## ZnAl2O4 spinel (Fd-3m), La on Zn's site
a hydrogen-like model (on r²SCAN's band mass) results
remark: a hydrogen-like estimate
donor level below the CBM (DD-RSH-CAM): 0.07 eV
deepest defect level from the nearest band edge (DD-RSH-CAM): 0.07 eV

## orthorhombic GeSi13C14 (No. 25), V_C
the study of a defect in DD-RSH-CAM (with r²SCAN+rVV10's lattice and size correction) results
donor level below the CBM (DD-RSH-CAM): 0.46 eV
distance of the deepest V_C defect level from a band edge, calculated with DD-RSH-CAM: 0.59 eV

## chalcopyrite cadmium silicon arsenide, V_As
the study of a defect in DD-RSH-CAM (on r²SCAN+rVV10's structures) results
donor level below the CBM (DD-RSH-CAM): 1.29 eV
defect acceptor level above the VBM (DD-RSH-CAM): 0.51 eV
depth of the deepest anion vacancy level from the nearest band edge (DD-RSH-CAM): 0.51 eV

## orthorhombic ordered Mg0.5Cd0.5S (No. 33), Cl_S
the study of a defect in DD-RSH-CAM (with r²SCAN+rVV10's lattice and size correction) results
donor level below the CBM (DD-RSH-CAM): 0.34 eV
defect acceptor level above the VBM (DD-RSH-CAM): 3.83 eV
deepest defect level from the nearest band edge (DD-RSH-CAM): 0.34 eV

## Cu2ZnSiSe4 (Pmn21), interstitial H
the study of a defect in DD-RSH-CAM (with r²SCAN's lattice and size correction) results
donor level below the CBM (DD-RSH-CAM): 1.24 eV
defect acceptor level above the VBM (DD-RSH-CAM): 1.14 eV
deepest defect level from the nearest band edge (DD-RSH-CAM): 1.14 eV
DD-RSH-CAM formation energy of H_i⁺ at the VBM referenced to H2 gas: 0.96 eV

## cubic double perovskite strontium aluminum niobate, Na_Sr
the study of a defect in DD-RSH-CAM (with r²SCAN's lattice and size correction) results
donor level below the CBM (DD-RSH-CAM): 4.59 eV
defect acceptor level above the VBM (DD-RSH-CAM): 1.28 eV
deepest defect level from the nearest band edge (DD-RSH-CAM): 1.28 eV

## rhombohedral La3YSe6 (No. 148), Ca_La
the study of a defect in DD-RSH-CAM (with r²SCAN's lattice and size correction) results
donor level below the CBM (DD-RSH-CAM): 2.84 eV
defect acceptor level above the VBM (DD-RSH-CAM): 0.83 eV
deepest defect level from the nearest band edge (DD-RSH-CAM): 0.83 eV

## YScS3 (Pnma), Mg on Sc's site
the study of a defect in DD-RSH-CAM (with r²SCAN's lattice and size correction) results
donor level below the CBM (DD-RSH-CAM): 2.75 eV
defect acceptor level above the VBM (DD-RSH-CAM): 0.34 eV
deepest defect level from the nearest band edge (DD-RSH-CAM): 0.34 eV

## ScIn5GaAl5TeS17 (P1), Be on Al's site
the study of a defect in DD-RSH-CAM (on r²SCAN's structures) results
donor level below the CBM (DD-RSH-CAM): 2.55 eV
defect acceptor level above the VBM (DD-RSH-CAM): 1.00 eV
deepest defect level from the nearest band edge (DD-RSH-CAM): 1.00 eV

## orthorhombic scandium molybdate, H_i
the study of a defect in DD-RSH-CAM (with r²SCAN's lattice and size correction) results
donor level below the CBM (DD-RSH-CAM): 2.52 eV
defect acceptor level above the VBM (DD-RSH-CAM): 7.38 eV
deepest defect level from the nearest band edge (DD-RSH-CAM): 2.52 eV
DD-RSH-CAM formation energy of H_i⁺ at the VBM referenced to H2 gas: -4.15 eV

## monoclinic ZnGa2SnN4 (No. 7), V_N
a hydrogen-like model (on r²SCAN's band mass) results
remark: a hydrogen-like estimate
donor level below the CBM (DD-RSH-CAM): 0.02 eV
depth of the deepest anion vacancy level from the nearest band edge (DD-RSH-CAM): 0.02 eV

## cubic Ba2TiSnO6 (No. 225), K_Ba
the study of a defect in DD-RSH-CAM (with r²SCAN's lattice and size correction) results
donor level below the CBM (DD-RSH-CAM): 4.53 eV
defect acceptor level above the VBM (DD-RSH-CAM): 1.19 eV
deepest defect level from the nearest band edge (DD-RSH-CAM): 1.19 eV

## tetragonal KBa5Po(BO3)3 (No. 140), H_i
the study of a defect in DD-RSH-CAM (with r²SCAN's lattice and size correction) results
donor level below the CBM (DD-RSH-CAM): 2.10 eV
defect acceptor level above the VBM (DD-RSH-CAM): 0.53 eV
deepest defect level from the nearest band edge (DD-RSH-CAM): 0.53 eV
DD-RSH-CAM formation energy of H_i⁺ at the VBM referenced to H2 gas: 0.75 eV

## AgCuZnSiTe4 (I-4), interstitial H
the study of a defect in DD-RSH-CAM (with r²SCAN's lattice and size correction) results
donor level below the CBM (DD-RSH-CAM): 1.28 eV
defect acceptor level above the VBM (DD-RSH-CAM): 0.71 eV
deepest defect level from the nearest band edge (DD-RSH-CAM): 0.71 eV
DD-RSH-CAM formation energy of H_i⁺ at the VBM referenced to H2 gas: 1.17 eV

## Al2Ge2O7 (C2/c), interstitial H
the study of a defect in DD-RSH-CAM (with r²SCAN's lattice and size correction) results
donor level below the CBM (DD-RSH-CAM): 2.02 eV
defect acceptor level above the VBM (DD-RSH-CAM): 6.16 eV
deepest defect level from the nearest band edge (DD-RSH-CAM): 2.02 eV
DD-RSH-CAM formation energy of H_i⁺ at the VBM referenced to H2 gas: -4.00 eV